Calculated properties

formula & symmetry & method & result \\
\hline
Cs$_{2}$Fe$_{2}$O(PO$_{4}$)$_{2}$ & P$\bar{1}$ & r2SCAN+U & DOS effective mass m$_{d}$* of the conduction band 30 mₑ; effective conduction band density of states (300 K) 4.1e+21 per cm³; separation between the lowest conduction band and the next one of the same spin 0.03 eV; m$_{h}$* 19 mₑ; hole DOS mass m$_{dh}$ 13 mₑ; effective density of states for holes at T = 300 K 1.2e+21 per cm³ \\
Mg$_{3}$Pd$_{2}$Zn$_{7}$ & R$\bar{3}$m & DFT-r2SCAN & CIE L* 88; a* coordinate in CIELAB color space 1; CIELAB yellow-blue coordinate b* 5; CIE 1976 a,b chroma 5 \\